compound	system	method	remark	result
bare (101) surface of anatase TiO₂	ordered monolayer of the sulfonic acid C12H26O3S (R-SO3H → RSO3* + H*, R = dodecyl, H* on a surface anion)	optB88-vdW on rev-vdW-DF2 geometries	not checked against measurements; a small difference, which magnifies errors	reaction energy per added molecule (on going from 2.58 to 3.45 per nm², negative if favourable) -2.7 eV; reaction energy per added molecule (on going from 3.45 to 5.17 per nm², negative if favourable) -2.5 eV
gaseous Si(OMe)3(OtBu)	name: (tert-butoxy)trimethoxysilane	ωB97M-V without VV10//ωB97X-D3(BJ)	-	dipole moment 0.45 D
electron-impact fragmentation of Sn(SiH₃)₄ gas into the positive ion Sn(SiH₃)₃⁺ and the negative ion SiH₃⁻	-	r²SCAN-D4//ωB97X-D3(BJ)	not checked against measurements	thermochemical threshold energy at 0 K 8.16 eV
CH4 adsorbed on bare GaN(10-10)	coverage 1.01 per nm², intact	r²SCAN+rVV10	-	net Bader charge on the adsorbate 0.00 e; vacuum level shift on adsorption -0.30 eV